First-principles data

Calculations on a sheet of W4TeS7 with HSE06 (remark: doubtful: the step to a band edge, which was taken from another method's bands, may not hold here) yield an ionization potential of 5.93 eV.

With HSE06@PBE, we obtain for the (11-20) surface of GaAlPSb (space group R3m) (8.2 Å film) an ionization potential of 5.30 eV.

With LDA, we obtain for a (11-20) film of In2SbBi (about 7 Å thick ({110} on the underlying cubic axes), with As for the outermost Bi) an ionization potential of 4.95 eV.

With RPBE+D3, we obtain for a sheet of 4H-SnS2 (space group P63mc) (2 layers) an ionization potential of 6.67 eV. Measurements on SnS2 (P-3m1) find an ionisation energy of 6.44 eV (single crystal, 300 K, slight surface contamination, possible band bending, XPS).

With HSE06@PBE, we obtain for a sheet of BiSbSeTe2 (space group R3m) (1 layer) (remark: doubtful) an ionization potential of 5.34 eV.

With LDA, we obtain for an isolated sheet of InGaO2 (space group No. 160) (4 layers) (remark: doubtful) an ionization potential of 5.75 eV.

Calculations on the (11-20) surface of Mg2AsI (space group No. 160) (4.4 Å film) with LDA yield an ionization potential of 5.43 eV.

Calculations on the (100) surface of Al3P2As (space group No. 44) (7.8 Å film) with PBE+D3 yield an ionization potential of 5.63 eV.

With r2SCAN, we obtain for the (11-20) surface of SrGeTeS6 (space group No. 149) (6.3 Å film) (remark: doubtful: the cells may differ in a second way, such as a distortion that only some of them made, so their differences needn't come from the stated change) an ionization potential of 6.63 eV.

Calculations on the (11-20) surface of Sn2SeTe (space group No. 166) (4.3 Å film) with r2SCAN yield an ionization potential of 4.89 eV.

Calculations on the (001) surface of zinc tantalate (ZnTa2O6) (space group No. 5) (5.8 Å film) with PBE yield an ionization potential of 5.92 eV.

Calculations on an isolated sheet of monoclinic indium monoselenide (space group No. 12) (2 layers) with PBE+D3 yield an ionization potential of 5.39 eV.